DFT results

[HSE06 on r²SCAN geometries] amorphous Ga-Zn oxide (Ga:Zn = 1:2), O atom (bonded to 2 Ga and 1 Zn at 1.85 to 1.96 Å), defect-free, quenched sample 4 (remark: such values missed their lab check; a learned potential made the glass): ¹⁷O quadrupolar coupling constant C_Q = 4.28 MHz
[r2SCAN] amorphous Ga-Zn-O with Ga:Zn = 2:1, O atom (bonded to 3 Ga and 1 Zn; to 2 Ga and 1 Zn without the defect; 1.76 Å from the defect) at an O vacancy holding one H (charge -1; as H on metal; the missing O was bonded to 3 Ga; nearest metals Ga at 1.5 Å, Ga at 2.0 Å, Zn at 2.7 Å, Ga at 2.8 Å and Zn at 3.4 Å) (remark: such values missed their lab check; a learned potential made the glass; metals trap two of the electrons): ¹⁷O quadrupolar coupling constant C_Q = 2.76 MHz, electric field gradient asymmetry parameter = 0.84
[HSE06 on r²SCAN geometries] amorphous In-Ga-Zn-O (In:Ga:Zn = 2:3:1), O atom (bonded to 1 In, 1 Ga and 2 Zn at 1.90 to 2.11 Å), melt-quench model no. 4, without defects (remark: such values missed their lab check; a learned potential made the glass): ¹⁷O quadrupolar coupling constant C_Q = -2.19 MHz
[HSE06 on r²SCAN geometries] amorphous In-Ga-Zn-O (In:Ga:Zn = 4:1:1), O atom (bonded to 4 In at 2.15 to 2.30 Å), melt-quench model no. 7, without defects (remark: such values missed their lab check; a learned potential made the glass): ¹⁷O quadrupolar coupling constant C_Q = -2.66 MHz